LaMg6In6 (space group Immm); r²SCAN; formation energy: -0.26 eV/atom
chalcopyrite zinc silicon phosphide (space group I-42d, #122); r²SCAN; density: 3.41 g/cm³; energy above competing phases: -156 meV/atom; cohesive energy: 3.63 eV/atom; vs experiment: density 3.39 g/cm³ (X-ray)
triclinic SnZnF4(10-1) surface (space group P-1, #2); r²SCAN; surface energy: 0.35 J/m2
tetragonal Si3C (space group P-4m2, #115); r2SCAN, quasi-harmonic to first order; mean linear thermal expansion at 300 K by r2SCAN: 3.0 10⁻⁶/K; mean linear thermal expansion from 300 to 1000 K by r2SCAN: 4.4 10⁻⁶/K; mean Grüneisen parameter at 300 K by r2SCAN: 0.58; thermal pressure coefficient at 300 K by r2SCAN: 1.17 MPa/K
SnVO4 (space group Cmmm); r2SCAN+U; formation energy: -2.19 eV/atom
orthorhombic ZnSr3K3 (space group Imm2, #44); r²SCAN; spin polarisation of the current, negative for the minority spin: 0.00 %; lowest plasma frequency of any direction: 2.35 eV; highest plasma frequency of any direction: 2.66 eV; resistivity times mean free path: 32.7 10⁻¹⁶ Ω m²; resistivity times mean free path, along the best axis: 28.0 10⁻¹⁶ Ω m²; resistivity times mean free path, along the worst axis: 43.3 10⁻¹⁶ Ω m²
HfTiN2 (space group P4/mmm); r2SCAN+rVV10; width of the clear window above the lowest plasmon: 0.00 eV; width of the hyperbolic range of photon energy: 0.00 eV; chroma C*: 33; lightness L*: 92; redness a*: -5; yellowness b*: 32
trigonal AlMgLiF6 (space group P321, #150); an optimally tuned hybrid; computed band gap: 14.33 eV
Y2Te3 (space group Fddd); r2SCAN+D4; formation energy: -1.70 eV/atom
zinc-blende GaAs (space group F-43m); r²SCAN; lattice thermal conductivity in its best direction at 300 K by the Boltzmann equation in r2SCAN: 44.30 W/(m K)
tetragonal Ni37O40 (space group I4/mmm, #139); r2SCAN+U; volume: 9.4 Å³/atom
rhombohedral In4HgP4S (space group R3m, #160); phonons at Γ and the response to a field (r2SCAN); static permittivity, as AMSET was given it: 14.8; polar phonon's effective energy: 20 meV
rhombohedral PbLa2O (space group R-3m, #166), temperature: 300; Boltzmann equation in the hybrid HSE06 (remark: without scattering by electrons; metallic, and in good metals electrons carry most of the heat; the lattice part leaves out scattering by electrons, so may be too high); mean lattice thermal conductivity in HSE06 at 300 K: 2.59 W/(m K); lattice thermal conductivity in its worst direction at 300 K by the Boltzmann equation in HSE06: 2.58 W/(m K); ratio of the best direction's lattice thermal conductivity to the worst's at 300 K by the Boltzmann equation in HSE06: 1.01
ScAl3N4 (space group Amm2); HSE; computed band gap: 4.12 eV
corundum-type indium sulfide; derived from AMSET without the carriers' screening of phonons (r2SCAN's bands fitted to HSE06's, with spin-orbit coupling), and from the phonons' Boltzmann equation (r2SCAN); peak figure of merit with holes at 600 K for the lattice scaled from 300 K: 0.287
BaV4O9 (space group P2/c); r2SCAN+U with the gap of HSE06, with independent particles; film's extinction coefficient k at 193 nm: 0.89; film's refractive index n at 193 nm: 2.57